Simulation summary

Compound, Space group, Case, measured, Functional, Result
AgMgAlS3, Cc, -, -, r2SCAN+rVV10, density 3.27 g/cm³; energy above competing phases 32 meV/atom; cohesive energy 4.13 eV/atom
stannite Cu2HgSiTe4, I-42m, -, -, HSEsol, net moment 0.00 μB/atom
rhombohedral LaAlO3, R-3c, -, "density 6.51 g/cm³ (pseudocubic perovskite, single crystal, 298 K)", DFT (PBEsol), density 6.58 g/cm³; energy above competing phases -85 meV/atom
MgRe2N4, Pnnm, -, -, r2SCAN+rVV10, net moment 0.00 μB/atom
LiNi3Sn2 (0 3 1) surface, Pnnm, spin polarisation off, -, r2SCAN meta-GGA, surface energy 1.10 J/m2
Li2SrLaMgScN4, P21, -, -, r2SCAN meta-GGA, bulk modulus 89 GPa
27H-SiC, P3m1, -, SiC (phase not stated): electronic permittivity 6.7 (approximate), r2SCAN meta-GGA, electronic permittivity by r2SCAN 6.69
CsY3Ru8Ge4Si2As2, P4/mmm, -, -, r2SCAN meta-GGA, density 7.39 g/cm³; energy above competing phases 10 meV/atom; cohesive energy 5.43 eV/atom; states at Fermi level 0.47 per eV per atom
RbNa5Ba3O6, P21/m, -, -, PBE0, energy of formation -1.71 eV/atom
Ba4Ir2O9, P-3m1, -, -, r2SCAN meta-GGA, bulk modulus 93 GPa
Se2O5 (1 0 -1) surface, P21/c, -, -, r2SCAN+rVV10, surface energy 0.19 J/m2
Li8Sr8Mg2Ga8Al13SiN31, P1, -, -, r2SCAN meta-GGA, energy of formation -1.08 eV/atom